Computed values

Calculations on InIr (space group Pm-3m) with r2SCAN meta-GGA yield a formation energy from the elements of -0.12 eV per atom. With r2SCAN with independent particles and G0W0's gap, at 589 nm, we obtain for BeCd4S5 (space group I-4) a double refraction at 589 nm (if that is longer than the direct-gap wavelength) of 0.009 and an index of refraction at λ = 589 nm (if hν is below the direct bandgap) of 2.36. Calculations on Au3Ga2Y (space group C2/m) with r2SCAN meta-GGA yield a formation energy from the elements of -0.58 eV per atom. Calculations on Sn3WO6 (space group P1) with DD-r2SCANH with spin-orbit coupling yield a calculated bandgap of 2.19 eV.